Computed values

1. monoclinic HfO2, W–C complex (WHf–CO), charge -2, spin 1, on the O site with 4 Hf at a mean 2.20 Å, about C1 symmetry, nucleus: Hf with 6 O at 2.06 to 2.28 Å and 1 C at 2.17 Å, 3.24 Å from the atom with the most spin: hybrid DFT (HSE06) (remark: hardly checked against measurements for such a metal; the isotropic part lacks core polarization) isotropic ¹⁷⁷Hf hyperfine coupling a 17.2 MHz, axial ¹⁷⁷Hf hyperfine coupling b (A∥ = a + 2b) 0.73 MHz